Computed values

AlRhZrO5 (space group Cc, No. 9) by r2SCAN → volume per atom 11 A^3/atom
PbSe3 (space group P-421m, No. 113) by r2SCAN → volume per atom 26 A^3/atom
Sc3WN5 (space group P1, No. 1) by r2SCAN → volume per atom 12 A^3/atom
Mn2Rh2S5 (space group R3m, No. 160) by r²SCAN+rVV10 → volume per atom 17 A^3/atom
Cu9CoO5 (space group P2/c, No. 13) by r²SCAN+rVV10 → volume per atom 13 A^3/atom
TiV2O6 (space group P21/m, No. 11) by r2SCAN → volume per atom 10 A^3/atom
Na2Pa2Ta2O11 (space group C2/c, No. 15) by r²SCANh → volume per atom 14 A^3/atom
Be15AlSb5O28 (space group R3m) by r2SCAN → volume per atom 9 A^3/atom
HfTi2Cr3Ge3 (space group Amm2, No. 38) by PBEsol → volume per atom 15 A^3/atom
Ti6N (space group R-3) by r2SCAN → volume per atom 15 A^3/atom
Nb2SiO5 (space group P-1, No. 2) by r2SCAN → volume per atom 12 A^3/atom
MgCu4Sb (space group F-43m, No. 216) by r2SCAN → volume per atom 15 A^3/atom